Simulation summary

Formula  Symmetry  System  Method  Remark  Frequency of the lowest Γ-point optical mode (negative values denote imaginary frequencies) [cm^-1]
Pb$_{4}$SSe$_{2}$Te  R3m, no. 160  P = 2 GPa  r2SCAN meta-GGA  -  36.95
SrZnAsF  P4/nmm  -  DFT-LDA  doubtful  75.33